Crystal & Symmetry & Theory & Magnetic moment [μB per atom] \\
\hline
trigonal Tl₂Ca₃(CN₂)₄ & P3̄m1 & r2SCAN+rVV10 & 0.00 \\